Simulation summary

Q: What does ωB97M-V//ωB97X-D3(BJ) give for the gas-phase dissociation AlCl(OEt)⁺ → AlCl⁺ + OEt (remark: not checked against measurements; a structure keeps a stray imaginary mode)?
A: The ΔE_diss(0 K) is 4.79 eV.

Q: What does transition-state theory on optB88-vdW//r2SCAN+rVV10 give for (cyclopentadienyl)tris(dimethylamido)hafnium adsorbed on a full inhibitor layer of trichloro(propyl)silane (bound by Si(nPr)Cl3 → SiC3H7Cl* + 2 Cl*; 1.3 per nm²), less one molecule per cell, on clean ruthenium (0001) surface (1.57 nm² periodic slab model) (remark: not checked against measurements; the inhibitors move aside, over an unknown barrier; with estimated vibrations)?
A: The Arrhenius activation energy for molecular desorption (250 °C) is 3.07 eV, the base-10 logarithm of the rate constant for desorption of the intact molecule in s⁻¹ at 150 °C is -12.7, the base-10 logarithm of the rate constant for desorption of the intact molecule in s⁻¹ at 250 °C is -5.7 and the base-10 logarithm of the rate constant for desorption of the intact molecule in s⁻¹ at 350 °C is -1.0.

Q: What does r2SCAN on HSE06 geometries give for the P_{Si}–As_{Si} complex in quartz (silica) [P3221] (q = +1, S = 1/2, approximately C1 symmetry) (remark: this charge is never the stable one)?
A: The total net spin on arsenic atoms is 0.38 electrons, the total net spin on oxygen atoms is 0.60 electrons, the total net spin on phosphorus atoms is 0.01 electrons and the total net spin on silicon atoms is 0.01 electrons.

Task: estimate the ωB97M-V/SMD//B3LYP-D4 with no outer waters result for the reaction [Ga(H2O)6]³⁺ + C6H5O⁻ ⇌ [Ga(C6H5O)(H2O)5]²⁺ + H2O in aqueous solution (ligand, in any protonation state: phenolate) (remark: this method missed its lab check; the method's mean absolute error on like measurements is 8.1 log units).
Answer: log K for binding at 25 °C 17.0 and standard reaction free energy ΔG° at 25 °C -97.3 kJ mol⁻¹

Q: What does rev-vdW-DF2 give for the reaction HCl* → Cl* + H* on Al-terminated Al3Ti(110) (remark: not checked against measurements)?
A: The reaction energy with each species adsorbed separately is -1.32 eV.

Q: What does LDA give for wurtzite AlN with Dy on 16.7% of the cation sites (stress-free, one quasi-random Al40Dy8N48 cell, uniform polarization reversal through the layered hexagonal structure) (remark: not checked against measurements)?
A: The activation barrier for ferroelectric switching is 204.7 meV per formula unit, the ΔE(reversed − initial), same dopant site occupancy is 5.2 meV per formula unit and the spontaneous polarisation along c, taken as half the switched charge is 121.7 μC cm⁻².

Task: estimate the HSE06 on r2SCAN+rVV10 geometries result for scandium substituted on the hafnium site at the 180° domain wall on (010) in ferroelectric Pca2_1 Hf0.5Zr0.5O2 (wall: locally Pbca with tetragonal pattern reversed and polar layers in register, cation order: alternating planes along c, charge: -1, defect position: (0, 0, 0) in nonpolar parent cell, wall area per defect: 53 Å², wall motion: O crosses cation plane) (remark: not checked against measurements; uncorrected for its images' field, which can attract the wall).
Answer: activation energy of the single wall step that crosses the defect, taken in the easier direction 0.929 eV, barrier to the wall stepping through the defect in the less favorable direction 0.929 eV, overall barrier to wall passage through the defect, lower-barrier direction 0.929 eV and overall activation energy for the domain wall to cross the defect, harder direction 0.929 eV

Q: What does ωB97M-V//ωB97X-D3(BJ) give for the gas-phase dissociation MoCp(OMe)⁻ → Mo(OMe)⁻ + Cp (remark: not checked against measurements)?
A: The ΔE_diss(0 K) is 3.87 eV.

Task: estimate the r2SCAN result for the point defect v_{Si} in pentatungsten trisilicide [I4/mcm] (remark: not checked against measurements; a lower path may exist).
Answer: saddle-point volume minus initial-state volume for a basal-plane jump 12.8 Å^3, Vineyard attempt frequency in the basal plane 6.3 THz and absolute value of the imaginary vibrational frequency at the transition state for diffusion within the basal plane 6.3 THz

Task: estimate the optB88-vdW on rev-vdW-DF2 geometries result for an ordered monolayer of the phosphonic acid C11H25O4P (R-PO(OH)2 → RPO3H* + ½ H2, R = 11-hydroxyundecyl) on bare Mo(110) (4.09 molecules per nm², 2 per cell) (remark: not checked against measurements; noisy by about 0.05 eV).
Answer: WF of the uncoated surface 4.86 eV

Task: estimate the CCSD(T)//PBE0-D3(BJ) result for the gas-phase reaction YCl3(PH3) → YCl3 + PH3 (remark: not checked against measurements).
Answer: bond dissociation enthalpy, ΔH_298 83.1 kJ mol⁻¹

Task: estimate the PBE0-D3(BJ)//ωB97X-D3(BJ) result for the gas-phase ion-pair formation e⁻ + InMe3(PMe3) → InMe2(PMe3)⁺ + CH3⁻ + e⁻ (remark: not checked against measurements).
Answer: thermochemical onset at 0 K 7.50 eV

Task: estimate the RPBE on rescaled PBEsol geometries result for the step edge parallel to [1-11] between (110) terraces of nickel monoaluminide [Pm-3m] (no reconstruction, monolayer-high, from the (3 2 -1) vicinal surface with 5.8 Å wide terraces) (remark: such dipoles came out smaller than the few measured ones).
Answer: dipole moment per step-edge period μ_step (positive for a work function decrease) 0.159 D

Task: estimate the HSE06 result for interstitial B in 4H-SiC [P63mc] (4H polytype, charge 0, spin 1/2, about Cs symmetry, nucleus: C with 1 B at 1.39 Å and 2 Si at 1.77 Å, with the most spin) (remark: this charge is never the stable one).
Answer: A(¹³C) principal value (smallest in magnitude) 16.5 MHz, intermediate-magnitude principal value of the ¹³C hyperfine tensor 17.4 MHz, ¹³C hyperfine principal value Azz (largest in magnitude) 150 MHz and core polarisation term of the ¹³C isotropic HFCC -51.2 MHz

Task: estimate the RPBE//rev-vdW-DF2 result for CH2CCH on Ir(211) (remark: the same calculation in rev-vdW-DF2 missed its lab check).
Answer: E_form using CH4 gas and H2 gas as references 3.22 eV

Q: What does HISS give for an O vacancy with added NH near the interface of amorphous Al2O3 on amorphous InGaZnO4 (0.4 Å into the amorphous Al2O3 from interface 2) (remark: one site in one model; the passivant doesn't stay bonded at the defect; includes a wider rearrangement of the stack; an unsure charge correction; the same calculation in HSE06 missed its lab check)?
A: The Et − Ev (+4/+3), a-InGaZnO4 is 1.89 eV and the Et − Ev (+3/0), a-InGaZnO4 is 2.41 eV.